formula; space group; observed; theory; result
cubic BN; #216; density 3.49 g/cm³ (cubic (c-BN)), cohesive energy 6.5 eV per atom (cubic, corrected for zero-point energy); DFT-r2SCAN; "ρ_calc 3.50 g cm⁻³; E_coh per atom 6.81 eV/atom"
tetragonal Y2Mg2Ru; #139; -; r2SCAN+rVV10; "ρ_calc 4.60 g cm⁻³; energy above the lowest-energy combination of other phases -8 meV/atom; E_coh per atom 4.04 eV/atom; N(EF) 0.47 per eV per atom"
rhombohedral La2IrI; #166; -; r2SCAN+rVV10; "ρ_calc 7.86 g cm⁻³; energy above the lowest-energy combination of other phases -92 meV/atom; E_coh per atom 5.61 eV/atom; N(EF) 0.33 per eV per atom"
Cs2NaBiBr6; Fm-3m; -; DFT-PBEsol; ρ_calc 4.42 g cm⁻³
hexagonal Nb4SnB2S; #187; -; DFT-r2SCAN; "ρ_calc 7.37 g cm⁻³; energy above the lowest-energy combination of other phases -2 meV/atom; N(EF) 0.37 per eV per atom"
monoclinic PdBr2F; #5; -; r2SCAN+rVV10; "ρ_calc 4.96 g cm⁻³; energy above the lowest-energy combination of other phases 65 meV/atom; E_coh per atom 2.74 eV/atom"
trigonal NaBaCu2As2; #164; -; r2SCAN+rVV10; "ρ_calc 5.50 g cm⁻³; energy above the lowest-energy combination of other phases 44 meV/atom; E_coh per atom 3.55 eV/atom; N(EF) 0.29 per eV per atom"
LuAgSe2; I41md; LuAgSe2 (orthorhombic, AgErSe2 type, P212121): density 7.64 g/cm³ (X-ray density); r2SCAN+rVV10; "ρ_calc 7.88 g cm⁻³; energy above the lowest-energy combination of other phases 34 meV/atom; E_coh per atom 4.61 eV/atom"
AgB2; P6/mmm; -; DFT-PBEsol; "ρ_calc 6.95 g cm⁻³; N(EF) 0.30 per eV per atom"
orthorhombic NaHF2; #58; NaHF2 (R-3m): density 2.14 g/cm³; DFT-r2SCAN; "ρ_calc 2.36 g cm⁻³; energy above the lowest-energy combination of other phases -32 meV/atom; E_coh per atom 3.68 eV/atom"
NbSe2; C2/m; NbSe2 (P63/mmc): density 6.3 g/cm³; DFT-r2SCAN; "ρ_calc 6.03 g cm⁻³; energy above the lowest-energy combination of other phases 45 meV/atom; E_coh per atom 4.79 eV/atom; N(EF) 0.48 per eV per atom"
hexagonal ThBeSi; #194; -; r2SCAN+rVV10; "ρ_calc 7.86 g cm⁻³; E_coh per atom 5.71 eV/atom; N(EF) 0.184 per eV per atom"
hexagonal RbOs2O8I; #194; -; r2SCAN+rVV10; "ρ_calc 3.96 g cm⁻³; E_coh per atom 4.58 eV/atom"
hexagonal VAs; #194; VAs (Pnma): density 6.28 g/cm³; r2SCAN+rVV10; "ρ_calc 6.47 g cm⁻³; energy above the lowest-energy combination of other phases -92 meV/atom; E_coh per atom 4.67 eV/atom; N(EF) 0.31 per eV per atom"
orthorhombic BaSi; #63; density 4.433 g/cm³ (X-ray); DFT-r2SCAN; "ρ_calc 4.34 g cm⁻³; energy above the lowest-energy combination of other phases -30 meV/atom; E_coh per atom 3.88 eV/atom; N(EF) 0.24 per eV per atom"
trigonal Hg2InNbF6; #162; -; r2SCAN+rVV10; "ρ_calc 6.79 g cm⁻³; energy above the lowest-energy combination of other phases 60 meV/atom; E_coh per atom 3.98 eV/atom; N(EF) 0.08 per eV per atom"
rhombohedral BiF3; #148; "BiF3 (cubic D03 type, Fm-3m): density 8.73 g/cm³; BiF3 (phase not stated): cohesive energy 3.47 eV per atom (heats of formation)"; r2SCAN+rVV10; "ρ_calc 7.49 g cm⁻³; energy above the lowest-energy combination of other phases 129 meV/atom; E_coh per atom 3.81 eV/atom"
KSeO2F; P21/m; -; DFT-r2SCAN; "ρ_calc 3.06 g cm⁻³; energy above the lowest-energy combination of other phases -31 meV/atom; E_coh per atom 3.64 eV/atom"
trigonal BaPb2Cl6; #150; -; vdW-DF-cx; "ρ_calc 5.22 g cm⁻³; energy above the lowest-energy combination of other phases 23 meV/atom"
rhombohedral SrCdBiH; #166; -; DFT-PBEsol; "ρ_calc 6.72 g cm⁻³; N(EF) 0.00 per eV per atom"
rhombohedral Mg2Pt2SnSb; #160; -; DFT-r2SCAN; "ρ_calc 9.04 g cm⁻³; energy above the lowest-energy combination of other phases 2 meV/atom; E_coh per atom 4.19 eV/atom; N(EF) 0.41 per eV per atom"
cubic Sc3Ga5O12; #230; -; DFT-r2SCAN; "ρ_calc 5.26 g cm⁻³; energy above the lowest-energy combination of other phases 51 meV/atom; E_coh per atom 5.72 eV/atom"
ThCr2Si2-type KNi2Se2; #139; -; DFT-r2SCAN; "ρ_calc 5.18 g cm⁻³; energy above the lowest-energy combination of other phases 39 meV/atom; E_coh per atom 3.67 eV/atom; N(EF) 0.55 per eV per atom"
rhombohedral Zr4C2S3; #160; -; DFT-r2SCAN; "ρ_calc 5.15 g cm⁻³; energy above the lowest-energy combination of other phases 127 meV/atom; E_coh per atom 6.63 eV/atom; N(EF) 0.57 per eV per atom"